First-principles data

1. MoCu8 [No. 139]: HSE06 hybrid DFT (remark: doubtful: it includes the strain energy of another functional's geometry) formation enthalpy 0.21 eV atom⁻¹
2. TaHf2S2Se4 [No. 156]: HSE06 hybrid DFT (remark: doubtful: it includes the strain energy of another functional's geometry) formation enthalpy -1.35 eV atom⁻¹